Simulation summary

With r²SCAN, we obtain for AuNi4Zr (No. 216) (remark: the magnetic order is undecided) a largest atomic magnetic moment of 0.21 μ_B, a magnetization of 0.09 T, an unsigned degree of spin polarisation at E_F of 23 % and an energy advantage of parallel spin alignment over the best alternative arrangement of 0.0 meV per magnetic atom. Calculations on IrO12Pb6 (No. 148) with r2SCAN, for its lowest face yield a surface energy γ of 0.32 J m⁻² and an electron work function of 4.65 eV. Calculations on Si2(CN2)N2 (Aea2) with r²SCAN yield a r2SCAN electronic dielectric constant of 3.35. With r²SCAN, we obtain for Ti6Ni2N (C2/m) a formation energy from the elements of -0.67 eV per atom. Calculations on CrB-type YCo (Cmcm) with r²SCAN yield a formation energy from the elements of -0.10 eV per atom. Calculations on HoY3 (P63/mmc) with r²SCAN (remark: 4f moments left out) yield a magnetic moment per atom of 0.67 μB/atom. With r2SCAN+rVV10, we obtain for Ni2ScSn2Ti (No. 160) a formation energy from the elements of -0.62 eV per atom. Calculations on BeGa2N4Si (No. 82) with the study of doping limits (r2SCAN, against HSE06's band edges) yield an n-type pinning energy below the CBM of 0.91 eV and a p-type pinning energy relative to the VBM of 1.92 eV. With r2SCAN+rVV10, we obtain for a neutral N vacancy in CaLiNSn (No. 107) a M_tot(with vacancy) − M_tot(pristine) of 0.00 μ_B. Calculations on rhombohedral Fe7Th2 with r²SCAN yield a calculated electronic band gap of 0.00 eV. Calculations on AsGd2O8V (No. 119) with HSE06 yield a calculated electronic band gap of 5.05 eV. With r²SCAN, we obtain for Nb4GaC2 (Cmcm) a formation energy from the elements of -0.59 eV per atom.